Within r2SCAN, orthorhombic Pt2B (space group Pnnm) (under an applied pressure of 4 GPa) is found to have a mean atomic volume of 12.9 Å³ per atom. CrSnS2 (space group R-3m) (spins parallel) was studied in HSE06, where its density of electronic states g(E) within roughly 0.4 eV on either side of the Fermi level equals 0.188 states/eV per atom, its spin polarization P close to the Fermi level equals 32.05 % and its maximum atom-resolved spin moment equals 2.736 μ_B. cubic Nb7Ni (space group Im-3m) was studied in PET-OMat-S (machine-learned potential), where its longitudinal sound speed in the polycrystalline material equals 5.101 km/s, its transverse wave speed cT in a polycrystalline solid equals 1.980 km/s and its elastic-constant Debye temperature TD equals 257.9 K. monoclinic ZrTiGeSi3 (space group C2) (ε_[001] = +3.6%, uniaxial) was studied in revTPSS, where its density of electronic states g(E) within roughly 0.2 eV on either side of the Fermi level equals 0.374 states/eV per atom. Within r²SCAN+rVV10, monoclinic HgCN2 (space group P21/c) (under biaxial strain of -0.5% in the (001) plane) is found to have an E_onset (α = 10 μm⁻¹) of 3.219 eV, a reflectance at 589 nm of 16.79 %, an optical constant n at 589 nm of 2.388, an extinction coefficient k at 589 nm of 0.000, an optical constant n at 193 nm of 2.095 and an extinction coefficient k at 193 nm of 1.182. C15 LaOs2 (space group Fd-3m) was studied in PBEsol+SOC, where its density of electronic states g(E) within roughly 0.2 eV on either side of the Fermi level equals 1.130 states/eV per atom. tetragonal Fr2NaLiS2 (space group P-4m2) was studied in MVS (remark: doubtful), where its CBM effective mass equals 0.65 m0. trigonal Sn3Br4I2 (space group P-3m1) (+2% biaxial strain parallel to (0001), zero out-of-plane strain) was studied in rev-vdW-DF2, where its CBM effective mass equals 0.53 m0. Within HSE06, Mo2Co (space group I4/mcm) is found to have a density of electronic states g(E) within roughly 0.2 eV on either side of the Fermi level of 0.736 states/eV per atom, an isotropic shear modulus μ (Hill approximation) of 124.1 GPa, a Young's modulus (Voigt–Reuss–Hill average) of 326.2 GPa, an elastic stiffness constant C11 of 473.1 GPa, an elastic stiffness constant C12 of 235.3 GPa and an elastic stiffness constant C13 of 189.4 GPa. tetragonal SnO (space group I4/m) was studied in rev-vdW-DF2, where its harmonic mean of the directional hole effective masses equals 1.009 m0. K2CdTiO4 (space group I-4) was studied in HSE06 (remark: doubtful: it relaxed to a cell whose proportions differ from the given one's by over 8%), where its mean atomic volume equals 17.8 Å³ per atom. hexagonal BiTiO3 (space group P63/mmc) was studied in LDA, where its density of electronic states g(E) within roughly 0.2 eV on either side of the Fermi level equals 0.591 states/eV per atom. rhombohedral NbMo (space group R-3m) was studied in TPSS (remark: doubtful: it includes the strain energy of another functional's geometry), where its E_f equals 0.28 eV atom⁻¹. Within BEEF-vdW, SnTe3 (space group Cmcm) is found to have a mean atomic volume of 34.3 Å³ per atom. 2H delafossite CuGaO2 (ε_[0001] = +1%, uniaxial) was studied in PBEsol, where its static dielectric constant κ equals 10.6. Within PBEsol, cubic CuAlF4 (space group P-43m) (under an applied pressure of 6 GPa) (remark: without LO-TO splitting) is found to have a top zone-centre optical mode of 804 cm⁻¹. monoclinic Cu3RuF7 (space group Cm) was studied in HSE06, where its magnetic moment per atom equals 0.18 Bohr magnetons per atom. orthorhombic W2MoCo3 (space group Pmm2) (under biaxial strain of +2.4% in the (010) plane) was studied in HISS, where its half-trace of the in-plane stress tensor (compression negative) equals 6.175 GPa. Within HSE06+D3, C4H5IN2O (space group P-1) (-4.5% biaxial strain in the (010) plane) is found to have a calculated lowest direct band-gap energy E_dir of 4.885 eV, an E_strained − E_unstrained of 5.276 meV/atom and a half-trace of the in-plane stress tensor (compression negative) of -1.461 GPa. Within PET-OMat-S (machine-learned potential), tetragonal LaAu4Cd3 (space group P4/mmm) (remark: without LO-TO splitting) is found to have a top zone-centre optical mode of 180 cm⁻¹. Within PBEsol+DMFT, TiFe3 (space group Pm-3m) is found to have a largest screened d-shell local moment in the paramagnetic phase of 0.890 μ_B, a largest instantaneous d-electron local moment of 1.955 μ_B and a m*/m_band of 2.211. monoclinic Al2In6P2Sb5As (space group Cm) was studied in HSE06, where its calculated electronic band gap equals 0.65 eV. trigonal Cd2TeCl2 (space group P-3m1) was studied in r²SCAN+rVV10, where its E_f equals -0.93 eV atom⁻¹. Within SevenNet-l3i5 (machine-learned potential), CuGePSe (space group R3m) (+1.5% biaxial strain in the (10-10) plane) is found to have a mean atomic volume of 21.2 Å³ per atom.